formula; space group; theory; theoretical electronic band gap [eV]
monoclinic NaAg(CN)2; #15; HSE06; 4.07